With one-shot HSE06 on r²SCAN+rVV10 orbitals and geometries, we obtain for an isolated slab with 12 metal-atom layers built from bulk P21/c HfO₂ in the (101) orientation (before adsorption) (remark: not checked against measurements; the k-mesh can miss a band edge) a bulk-referenced electron affinity (average of the two surfaces) of 1.25 eV.
With r²SCAN+rVV10, we obtain for an isolated slab with 5 metal-atom layers built from bulk P21/c Hf₀.₅Zr₀.₅O₂ in the (111) orientation (Hf/Zr in alternate layers, double-sided adsorption, 3 HCl per side, cell area 49 Å²) (remark: not checked against measurements; sensitive to the arrangement of H; the k-mesh can miss a band edge) an electron affinity from the bulk band edge for the surface with the higher vacuum level of 4.83 eV and an EA (bulk band edge, lower-vacuum-level surface) of 3.97 eV.
With one-shot HSE06 on r²SCAN+rVV10 orbitals and geometries, we obtain for a freestanding (011)-oriented ZrO₂ thin film 8 cation layers thick, cut from the ferroelectric orthorhombic Pca2_1 phase (bulk polarization along c, 1×2 supercell, OH⁻ on the positive termination and H⁺ on the negative one, each at a coverage of 1 per 76 Å² cell) (remark: not checked against measurements; sensitive to the arrangement of H; the k-mesh can miss a band edge) an EA (bulk band edge, positive polar face) of 1.78 eV and a χ (bulk CBM, P⁻ surface) of 1.87 eV.